{"formula": "gaseous C2H3", "case": "name: vinyl radical", "xc": "CCSD(T)//ωB97X-D3(BJ)", "adiabatic IE [eV]": 8.62, "adiabatic electron affinity [eV]": 0.67}
{"formula": "reaction Mo(CH2CHCH2)(Cp)* → Mo(CH2CHCH2)* + (Cp)* on Mo(321)", "xc": "rev-vdW-DF2", "remark": "this method missed its lab check; the barrier may be too low, as DFT didn't follow the whole path; the barrier may be far too high, as the path may not begin at the reactant's lowest pose", "forward barrier Ea,fwd, referenced to the adsorbed reactant [eV]": 0.97}
{"formula": "bare TiN(100)", "case": "MoCl5 adsorbed on a full inhibitor layer of butylphosphonic acid (bound by BuPO3H2 → PC4H10O3* + ½ H2; 5.6 per nm²), 1.78 nm² cell", "xc": "transition-state theory on rev-vdW-DF2//r²SCAN+rVV10", "remark": "not checked against measurements; the adsorbed precursor is ionized, so this holds only at about one per cell; with estimated vibrations", "Arrhenius activation energy Ea,des for desorption of the intact molecule, T = 400 °C [eV]": 0.82, "base-10 logarithm of the rate constant for desorption of the intact molecule in s⁻¹ at 250 °C": 8.9, "base-10 logarithm of the rate constant for desorption of the intact molecule in s⁻¹ at 400 °C": 10.7, "base-10 logarithm of the rate constant for desorption of the intact molecule in s⁻¹ at 550 °C": 11.8}
{"formula": "solid Co2Sn2(Me)6(C2)(CO)6 (C2 has SMILES [C-]#[C-])", "case": "molecular solid, P-1, 2 f.u. per primitive cell", "xc": "r²SCAN+rVV10//rev-vdW-DF2", "remark": "the same calculation in rev-vdW-DF2 missed its lab check on differences between like compounds", "electronic sublimation energy (no vibrational corrections) [kJ/mol]": 136.0, "ΔH_subl at 298 K (est., static energy less 2RT) [kJ/mol]": 131.0}
{"formula": "Rh cluster of 5 atoms on β-Si3N4(10-10) carrying 4.5 NH2/nm² and 4.5 NH/nm²", "case": "most stable flat-lying geometry", "xc": "r²SCAN+rVV10", "remark": "may include a change of the surface itself; the flat form isn't level", "smallest Rh-Rh separation within the cluster [Å]": 2.33, "d_min(N_surf) [Å]": 2.04, "overall charge state of the cluster from Bader charge analysis [e]": -0.42, "cluster-projected net spin moment, Hirshfeld scheme [μ_B]": 2.8, "E_adh (vs. isolated cluster at its as-adsorbed geometry, positive if bound) [eV]": 3.35}
{"formula": "Sc- and F-doped o-ZrO2 (Pca2₁), Sc on 3.12% of cation sites and F on 1.56% of anion sites", "case": "cell and ions relaxed to zero stress, single Zr31ScO63F SQS cell, single-domain state, 1 along the long axis, 3 along P measured from the fluorite phase", "xc": "HSE06", "remark": "not checked against measurements", "piezoelectric coefficient e33 [C m⁻²]": -1.34, "piezoelectric coefficient e31 [C m⁻²]": -1.98, "piezoelectric coefficient e32 [C m⁻²]": -1.76, "piezoelectric coefficient e15 [C m⁻²]": -0.34, "piezoelectric coefficient e24 [C m⁻²]": 0.61}
{"formula": "clean (10-10)-oriented AlN surface", "case": "S atom (in C2H5S; bonded to C, and to 2 Al of the surface) of reacted EtSH (split into C2H5S (on Al) and H (on N)), at a coverage of 1.08/nm²", "xc": "PBEsol ΔSCF on r²SCAN+rVV10 geometries", "remark": "its lab check passed, but had no case like this; other products may be lower", "S 2p3/2 XPS peak position on a binding-energy scale zeroed at the adsorbate-free surface's vacuum level and calibrated with one measured line [eV]": 167.11}
{"formula": "silver–thallium neutral-atom pair in isolation", "case": "lowest-lying state found, taken as positive with the positive pole at Tl", "xc": "scalar-relativistic r²SCAN", "μ(R = 1.5 Å) [D]": 0.58, "μ(R = 1.6 Å) [D]": 0.48, "μ(R = 1.8 Å) [D]": 0.92, "μ(R = 2 Å) [D]": 0.97, "μ(R = 2.2 Å) [D]": 1.13, "μ(R = 2.4 Å) [D]": 1.43}
{"formula": "dissociative electron attachment to gas-phase Mg(OH)2 forming OH⁻ and Mg(OH)", "xc": "CCSD(T)//ωB97X-D3(BJ)", "remark": "not checked against measurements", "0 K thermochemical limit for the reaction [eV]": 2.96}
{"formula": "am-SiO2 with 4.1 F per nm² of surface", "case": "etch step (*O)2SiF2 + Cl(g) → (*O)SiClF2 + *O• (Cl• breaking the Si-O back bond, from the Si side; once the site has reacted with 1 HF), 1.45 nm² cell, Si site starting with 1.56 and 1.57 Å bonds to F and 1.60 and 1.60 Å bonds to O", "xc": "ωB97M-V//r²SCAN+rVV10 with a CCSD(T) cluster correction", "remark": "this method missed its lab check on barriers; one patch of a glass that a learned potential made; one site of one small amorphous model; semilocal DFT tends to lower or remove radicals' barriers; the surface is metastable, as it has a lower form", "activation barrier relative to the adsorbed state [eV]": 1.67, "reverse activation barrier, Ea,rev [eV]": 0.12, "largest cumulative energy rise between any state and a later one on the reaction pathway [eV]": 1.67}
{"formula": "polar orthorhombic ZrO2 (space group 29) with cation-site Mg at 6.25% and compensating O vacancies on 3.12% of the O sublattice", "case": "biaxially strained (0%) (001) film, one Zr30Mg2O62 special quasi-random supercell, monodomain state, direction 1 the long axis and direction 3 the polar axis, with P measured from fluorite", "xc": "r²SCAN+rVV10", "remark": "not checked against measurements; the polar phase is strongly distorted", "piezoelectric coefficient e33 [C m⁻²]": -0.32, "piezoelectric coefficient e31 [C m⁻²]": 1.92, "piezoelectric coefficient e32 [C m⁻²]": -1.53, "piezoelectric coefficient e15 [C m⁻²]": 0.20, "piezoelectric coefficient e24 [C m⁻²]": 1.03}
{"formula": "a-InGaZnO4 at a low density of 4.75 g/cm³", "case": "In atom (with a share of the trapped electrons; neighbours O at 2.02, 2.03 and 2.12 Å; nearest metal Ga at 2.80 Å; 1.83 Å from the defect) at an O vacancy (charge 0; the missing O was bonded to 2 In and 1 Ga; nearest metals In at 1.7 Å, Ga at 1.7 Å, In at 1.8 Å, Zn at 3.4 Å and In at 3.8 Å)", "xc": "HSE06 on r²SCAN geometries", "remark": "such values missed their lab check, which had only other elements; a learned potential made the glass", "C_Q (e²qQ/h) of ¹¹⁵In [MHz]": -259, "EFG tensor asymmetry": 0.75}